compound, space group, functional, ΔE(f → empty bands) in the Hubbard-I limit [eV]
tetragonal NpOSe, P4/nmm, DFT (PBEsol), 6.5
GdSI, Pmmn, DFT (PBEsol), 9.1